Calculated properties

The reaction Ge-S + NH3 → Ge-NH2 + H-S of one molecule with one Ge-S bond in amorphous GeS2 (at one 2.14 Å bond picked for a low transition state, with the attacked Ge bonded to 3 S, and the leaving S to 2 Ge at an angle of 100° to the bond) was studied in r²SCAN on r²SCAN+rVV10 geometries (remark: not checked against measurements; a learned potential made the glass), where its energy of the molecule beside the bond before it reacts (relative to the free gas and the empty glass) equals -1.73 eV.